Computed values

Compound	Space group	Case	Theory	Remark	Result
α-cristobalite SiO2(101) surface with 4.9 single silanol groups per nm²	-	C atom (bonded to 3 H and In; one of 3 alike) of intact adsorbed InMe3, coverage 0.61 × 10¹⁴ cm⁻²	HSE06 ΔSCF on r2SCAN+rVV10 geometries	not checked against measurements	ΔEB(C 1s) relative to gas-phase TMIn (C bound to 3 H and In) -0.77 eV
gaseous InCl2(dmp)	-	name: dichloro(3-dimethylaminopropyl)indium	binary-encounter-Bethe (BEB) theory on Hartree-Fock orbitals with an ωB97M-V threshold	not checked against measurements	electron-impact total ionization cross section (TICS) at 70 eV 24.2 Å²; electron-impact total ionization cross section (TICS) at 100 eV 23.7 Å²; electron-impact total ionization cross section (TICS) at 200 eV 19.0 Å²; electron-impact total ionization cross section (TICS) at 500 eV 11.3 Å²; electron-impact total ionization cross section (TICS) at 1000 eV 6.90 Å²
gas-phase reaction Sn(dmap)2 + H2O → Sn(OH)(dmap) + Hdmap	-	dmap: 1-dimethylamino-2-propoxo	PBE0-D3(BJ)	-	modulus of the imaginary harmonic frequency of the transition structure 224 cm-1; internuclear distance of the partially broken O-H bond in the activated complex 1.314 Å; internuclear distance of the partially broken Sn-O bond in the activated complex 2.487 Å; RTS(O-H) for bond formation 1.092 Å; RTS(Sn-O) for bond formation 2.380 Å
isolated neutral Zn–Pb atom pair	-	lowest state found, head-on (180° c.m. scattering), c.m. energies	scalar-relativistic r2SCAN	not checked against measurements	turning-point distance for a collision energy of 300 eV 0.920 Å; turning-point distance for a collision energy of 1000 eV 0.678 Å; turning-point distance for a collision energy of 3000 eV 0.4996 Å
surface reaction CH3CHCH3_ads → CH3CCH3_ads + H_ads on single-crystal W(110)	-	-	optB88-vdW//rev-vdW-DF2	not checked against measurements	ΔE_rxn (species adsorbed separately) -0.29 eV
Si(110), with one H on each top Si atom, after adsorbing 2.4 HF per nm²	-	removal of one surface atom as SiF3(g), 1.25 nm² cell	RPBE//r2SCAN+rVV10	not checked against measurements; a rebuilt layer, which a real surface needn't reach; an upper bound	removal energy at the easiest site found, with any ligands taken from the surface 2.49 eV
amorphous indium-zinc oxide (1:5 In:Zn)	-	Zn atom (with a share of the trapped electrons; neighbours O at 1.91, 1.98 and 2.00 Å; nearest metal Zn at 2.46 Å; 4.1 Å from the defect) at interstitial H (charge -1; as a hydroxyl; nearest metals Zn at 2.4 Å, Zn at 2.5 Å, Zn at 2.5 Å, Zn at 2.5 Å and Zn at 2.6 Å)	r2SCAN meta-GGA	such values missed their lab check; a learned potential made the glass; it may ionize in a larger cell; metals trap two of the electrons, and in HSE06 such forms are almost never as stable as charge +1; the sign means little, as η is near 1	electric quadrupole interaction constant C_Q(⁶⁷Zn) -15.0 MHz; EFG asymmetry parameter η 0.87
the gas-phase dissociative ionization e⁻ + SnHCl2 → SnHCl + Cl⁺ + 2 e⁻	-	-	ωB97M-V//ωB97X-D3(BJ)	not checked against measurements	thermochemical onset at 0 K 15.44 eV
Mg and Zr co-doped wurtzite AlN (8.33% and 8.33% of cation sites, respectively)	-	(0001) monodomain film, in-plane biaxial strain -3%, a single quasi-random Al40Mg4Zr4N48 configuration	r2SCAN meta-GGA	not checked against measurements	elastic stiffness constant C11 397 GPa; elastic stiffness constant C12 177 GPa; elastic stiffness constant C13 120 GPa; elastic stiffness constant C33 384 GPa; elastic stiffness constant C44 90 GPa
bare Ru(0001)	-	reaction Hf(NEtMe)4 → Hf(NEtMe)3* + NEtMe* (Hf(NEtMe)4 = tetrakis(ethylmethylamido)hafnium) at a full inhibitor layer of ethanol (bound by EtOH → C2H5O* + ½ H2; 5.7 per nm²), less one molecule per cell,, 1.57 nm² cell, gas at 10 Pa	transition-state theory on r2SCAN+rVV10	not checked against measurements; a product has no bond to the surface, and might desorb; from a constrained structure, not a true saddle; includes a rearrangement of the surface; the inhibitors move aside, over an unknown barrier; the product can fall back, so it assumes a further step that takes 1 s; with estimated vibrations	log10 of the net rate per site in s⁻¹ at 150 °C, ignoring competing reactions -8.0; log10 of the net rate per site in s⁻¹ at 250 °C, ignoring competing reactions -7.9; log10 of the net rate per site in s⁻¹ at 350 °C, ignoring competing reactions -9.4
isolated neutral V–Te atom pair	-	lowest state found, E_int/Vnn, with Vnn the nuclear repulsion energy	scalar-relativistic r2SCAN	not checked against measurements; r2SCAN's free V atom has a configuration that isn't the lowest in CCSD(T)	ratio of the interatomic potential to the unscreened nuclear Coulomb repulsion at 1 Å 0.00998; ratio of the interatomic potential to the unscreened nuclear Coulomb repulsion at 1.1 Å 0.00727; ratio of the interatomic potential to the unscreened nuclear Coulomb repulsion at 1.2 Å 0.00516; ratio of the interatomic potential to the unscreened nuclear Coulomb repulsion at 1.3 Å 0.00369; ratio of the interatomic potential to the unscreened nuclear Coulomb repulsion at 1.4 Å 0.00261; ratio of the interatomic potential to the unscreened nuclear Coulomb repulsion at 1.5 Å 0.00179
melt-quenched amorphous InGaZnO4 (quench rate 270 K/ps)	-	O atom (bonded to 1 In, 1 Ga and 2 Zn; 3.42 Å from the defect) at interstitial H (charge +1; as a hydroxyl; nearest metals Zn at 2.6 Å, Zn at 2.6 Å, Zn at 2.7 Å, In at 2.9 Å and Ga at 3.1 Å)	HSE06 on r2SCAN geometries	such values missed their lab check; a learned potential made the glass	C_Q(¹⁷O) -3.49 MHz
isolated neutral Y–Bi atom pair	-	lowest state found, head-on (180° c.m. scattering), c.m. energies	scalar-relativistic MP2	not checked against measurements; lacks spin-orbit coupling, which matters here	turning-point distance for a collision energy of 1 eV 2.159 Å; turning-point distance for a collision energy of 3 eV 2.069 Å; turning-point distance for a collision energy of 30 eV 1.597 Å; turning-point distance for a collision energy of 100 eV 1.278 Å
surface reaction Si3H8_ads + Cl_ads → SiH3SiH2SiH2_ads + HCl_ads on Si-terminated Mo3Si(110)	-	-	r2SCAN+rVV10//rev-vdW-DF2	the same calculation in rev-vdW-DF2 missed its lab check	activation energy Ea (reference: reactants adsorbed separately) 1.17 eV
dissociative attachment (e + YH → Y + H⁻, gas phase)	-	-	PBE0-D3(BJ)//ωB97X-D3(BJ)	not checked against measurements; an atom's spin-orbit lowering may be too small	thermochemical onset at 0 K 2.05 eV
zinc-blende GaP	F-43m	interstitial P, charge 0, spin 1/2, about Cs symmetry, nucleus: P with 4 Ga at 2.32 to 2.36 Å, 3.79 Å from the atom with the most spin, mean of 2 alike	HSE06 hybrid DFT	the isotropic part lacks core polarization	³¹P A-tensor principal component of least magnitude 40.6 MHz; intermediate-magnitude principal value of the ³¹P hyperfine tensor 40.8 MHz; ³¹P A-tensor principal component of greatest magnitude 57.7 MHz
EI fragmentation CoO(OH) + e⁻ → [OH]⁺ + CoO + 2e⁻ (gas phase)	-	-	r2SCAN-D4//ωB97X-D3(BJ)	not checked against measurements	thermochemical onset at 0 K 17.03 eV
HfO2 in the polar orthorhombic Pca2_1 phase	-	(101) film, equibiaxial strain -1% (tensile positive)	HSE06 on r2SCAN+rVV10 geometries	not checked against measurements	calculated band gap 6.15 eV
gaseous Al(CH2tBu)Cl2	-	name: dichloro(neopentyl)aluminium	binary-encounter-Bethe (BEB) theory on Hartree-Fock orbitals with an ωB97M-V threshold	not checked against measurements	electron-impact total ionization cross section (TICS) at 100 eV 20.7 Å²; electron-impact total ionization cross section (TICS) at 200 eV 16.2 Å²; electron-impact total ionization cross section (TICS) at 500 eV 9.35 Å²; electron-impact total ionization cross section (TICS) at 1000 eV 5.63 Å²
clean TiN (100) facet	-	reaction MoO2Cl2 → MoO2Cl* + Cl* at a full inhibitor layer of 1,3-dimethylimidazol-2-ylidene (bound by IMe → C5H7N2* + ½ H2; 3.4 per nm²), less one molecule per cell,, surface cell area 1.78 nm², p = 10 Pa	transition-state theory on rev-vdW-DF2//r2SCAN+rVV10	not checked against measurements; its electronic state is in doubt; the product can fall back, so it assumes a further step that takes 1 s; with estimated vibrations	log10 of the net rate per site in s⁻¹ at 250 °C, ignoring competing reactions -6.8; log10 of the net rate per site in s⁻¹ at 400 °C, ignoring competing reactions -5.1; log10 of the net rate per site in s⁻¹ at 550 °C, ignoring competing reactions -4.0
CH3OH adsorbed on Si-terminated NbSi2(10-12)	-	-	rev-vdW-DF2	-	shortest interfacial O–Nb bond, adsorbate O to surface Nb 2.39 Å; C–H bond length in the adsorbate 1.10 Å; C–O bond length in the adsorbate 1.45 Å; O–H bond length in the adsorbate 0.98 Å
indium monophosphide	-	H_{i}, spin-polarized, total moment 1 μB at charge state 0 and 0 μB at charge state -1, not the lowest-energy structure but a metastable one at charge state 0	HSE06 + one-dimensional multiphonon theory	one charge is never the lowest (negative U); such values missed their lab check badly, and real capture can be far faster	electron-capture cross section of the 0 charge state at 300 K, direct multiphonon process 1.9e-15 cm²; electron-capture cross section of the 0 charge state at 150 K, direct multiphonon process 2.8e-16 cm²; electron-capture cross section of the 0 charge state at 450 K, direct multiphonon process 4.2e-15 cm²; electron capture coefficient Cn at 300 K by direct multiphonon capture, initial charge state 0 7.7e-08 cm³/s; activation energy of the electron capture cross-section near 300 K, charge state 0 0.06 eV
TiSi	Pnma	free-standing 0.55 nm diameter [001] nanowire, 8 atoms per repeat, as Ti4Si4	PBEsol on rescaled r2SCAN geometries	a lower magnetic state may have been missed; the density wasn't fully converged	highest atom-resolved magnetic moment 0.42 μB; minimum local magnetic moment (negative if antiparallel to the largest) -0.01 μB; sum of local magnetic moments per 8-atom cell 0.63 μB
gas-phase ion-pair formation e⁻ + Mg(EtCp)2 → Mg(EtCp)⁺ + EtCp⁻ + e⁻	-	-	PBE0-D3(BJ)//ωB97X-D3(BJ)	not checked against measurements	thermochemical onset at 0 K 8.12 eV